DFT results

r²SCAN run on BaIrSnGe2 (I4mm) finished: colour CIELAB (L*) = 73, colour CIELAB (a*) = 9, colour CIELAB (b*) = -1, colour CIELAB (C*) = 9
HSE run on cubic CaCl₆CoCs₂ (Fm3̄m) finished: calculated least direct gap = 4.58 eV
r2SCAN shifted to the HSE06 gap run on orthorhombic Ba₂In₂O₅ (Pmm2) finished: refractive index at long wavelengths = 2.02, electronic permittivity = 4.06, refractive index at 589 nm = 2.10, birefringence at long wavelengths = 0.106, birefringence at 589 nm = 0.121, onset of direct absorption at 1 per μm = 2.90 eV
r²SCAN run on SrRh2Ge (Cmcm) finished: quadrupole coupling size (Ge) = 20.8 MHz, highest NQR line (Ge) = 3.41 MHz
r²SCAN run on Y8NiAg2 (C2/m) (remark: metallic, and in good metals electrons carry most of the heat) finished: bulk over shear modulus = 2.35, longitudinal sound speed = 3.89 km/s, transverse sound speed = 2.02 km/s, mean sound speed = 2.27 km/s, Debye temperature = 225 K, minimum lattice thermal conductivity = 0.49 W/(m K)
r2SCAN+U+rVV10 run on Na2MnGeBr6 (R3) finished: quadrupole coupling size (Ge) = 0.266 MHz, highest NQR line (Ge) = 0.041 MHz
r²SCAN run on trigonal CdCuF₆Zn (P3̄1c) finished: hole mass (in the ab plane) = 16 m_e
r²SCAN run on hexagonal Ge₄Rh₆Sm (P6̄m2) finished: shear modulus = 83.9 GPa, Young's modulus = 220 GPa, Poisson ratio = 0.31, density = 10.3 g/cm³, hydrostatic bulk modulus = 196 GPa, universal anisotropy index = 0.13